{"compound": "CuNi2FeO4", "space_group": "Cmmm", "method": "r²SCAN+U", "volume [Å³/atom]": 9.5}
{"compound": "BiCuTe2", "space_group": "P3m1", "method": "r2SCAN", "ΔHf [eV per atom]": -0.16, "expt.": "BiCuTe2 (phase not stated): formation enthalpy = -61.3 kJ/mol (298 K, EMF)"}
{"compound": "LuZnIn2", "space_group": "P4/mmm, no. 123", "system": "element: Zn", "method": "r²SCAN, harmonic", "lowest zone-centre optical mode frequency calculated with r2SCAN (negative if imaginary) [cm-1]": 90, "largest vibrational wavenumber at the Brillouin-zone centre (r2SCAN, LO shift omitted) [cm-1]": 156, "r2SCAN minimum phonon frequency ω_min over cell-doubling modes (< 0 if imaginary) [cm-1]": -11, "r2SCAN most negative phonon frequency (0 if no imaginary modes) [cm-1]": -11, "maximum phonon frequency (r2SCAN) [cm-1]": 181}
{"compound": "MgNi2RuB2", "space_group": "P6_222, no. 180", "method": "a learned potential, quasi-harmonic to first order, on a structure that the potential relaxed and DFT didn't", "direction-averaged linear CTE at 300 K (MLIP) [ppm/K]": 10.6, "MLIP-predicted mean CLTE, 300 K to 1000 K [ppm/K]": 12.0, "average Grüneisen parameter at 300 K from a machine-learning potential": 1.91, "constant-volume temperature derivative of pressure at 300 K from a machine-learned force field [MPa/K]": 6.09, "MLIP-predicted coefficient of thermal expansion αa at 300 K [ppm/K]": 14.6, "linear thermal expansivity parallel to b at T = 300 K (machine-learned force field) [ppm/K]": 14.6}